Simulation summary

LaAl<sub>4</sub> in I4/mmm by r²SCAN -> V/N 21.1 A^3/atom
PtRu2Ni in P-6m2 by PET-OMat-S (machine-learned potential) -> bulk modulus B<sub>0</sub> 263 GPa